ordered Hf0.5Ti0.5O2 (space group I-4m2, No. 119), at 5 GPa / PET-OMAD-S+D3(BJ) (machine-learned potential) / volume 12.1 Å³/atom
LaLuAl2O6 (space group I-42m, No. 121), -0.75% biaxial strain in the (001) plane / PET-OMat-S (machine-learned potential) / energy relative to the unstrained cell 1.163 meV/atom / mean in-plane stress, positive in tension -2.382 GPa